{"compound": "ordered HgS0.25Se0.75", "space_group": "Pm", "method": "GGA-PBEsol", "remark": "without LO-TO splitting", "top optical phonon [cm⁻¹]": 246}